{"compound": "Ta2PdS4TeSe", "space_group": "Cm", "method": "r²SCAN+D3(BJ)", "theoretical density [g cm⁻³]": 7.013, "⟨dNN⟩ [Å]": 2.444, "a-axis length [Å]": 12.56, "cell parameter along the b axis [Å]": 3.316, "cell length c [Å]": 10.05, "angle between the a and c axes of the conventional cell [°]": 114.6}
{"compound": "Hf2Fe2Ir4CoNi3Ga4", "space_group": "Fmm2", "method": "PBEsol", "theoretical density [g cm⁻³]": 13.56, "⟨dNN⟩ [Å]": 2.552, "a-axis length [Å]": 7.911, "cell parameter along the b axis [Å]": 7.922, "cell length c [Å]": 13.69, "mean nearest-neighbour (NN) distance of cobalt for a coordination number of 13 [Å]": 2.708}
{"compound": "IrTi", "system": "film, in (010) orientation,, ~8 Å thick ({110} of the parent tetragonal lattice), outermost Ir replaced by Pt", "method": "HSE06", "density of electronic states g(E) within roughly 0.2 eV on either side of the Fermi level [states/eV per atom]": 0.832}
{"compound": "ordered Mg0.5Zn0.5O", "space_group": "Pmma", "system": "Hg_Zn defect (site 1 of 2), substituted fraction x = 1/8", "method": "PBEsol", "calculated largest gap near EF [eV]": 1.558, "calculated energy gap between occupied and unoccupied states [eV]": 1.558, "experiment": "Mg0.5Zn0.5O (alloy): band gap 4.5 eV (film, metastable solid solution)"}
{"compound": "AuPd2RhSc4", "space_group": "R-3m", "method": "PBEsol", "elastic stiffness coefficient c33 [GPa]": 187.7, "elastic stiffness coefficient c44 [GPa]": 41.12, "Poisson's ratio νH in the Hill approximation": 0.352, "polycrystalline P-wave velocity [km s⁻¹]": 4.723, "transverse wave speed cT in a polycrystalline solid [km s⁻¹]": 2.259, "Debye temperature from elastic wave velocities [K]": 291.2}
{"compound": "TlMgCsCl6", "space_group": "P312", "system": "(11-20) face, 6.6-Å-thick slab", "method": "HSE06", "electron affinity [eV]": 4.74}
{"compound": "AlCu2Hf", "space_group": "P6_3/mmc", "system": "Sn_Al defect, substituted fraction x = 1/8", "method": "vdW-DF3-opt1", "density of electronic states g(E) within roughly 0.4 eV on either side of the Fermi level [states/eV per atom]": 0.353}
{"compound": "Zn2HgS2Se", "space_group": "R3m", "system": "P_S defect (next to 4 Zn), substituted fraction x = 1/8", "method": "r²SCAN", "a-axis length [Å]": 3.931, "cell length c [Å]": 30.26, "average distance from the dopant site to its 4 nearest neighbors [Å]": 2.297, "relative variation of the volume per atom [%]": -0.221}